## alpha-quartz BeF2 (P3121), +1.5% biaxial strain in the (0001) plane, other dimensions held
GW (G0W0 from PBE) results
calculated E_g^dir: 13.10 eV